r2SCAN+U+rVV10 predicts that trigonal MnSiF₆·6H₂O [P3̄, No. 147] has an average QTAIM atomic volume of Mn of 10.2 Å3, an average QTAIM atomic volume of H of 1.8 Å3, an average QTAIM atomic volume of Si of 2.3 Å3, an average QTAIM atomic volume of O of 19.4 Å3 and an average QTAIM atomic volume of F of 14.7 Å3.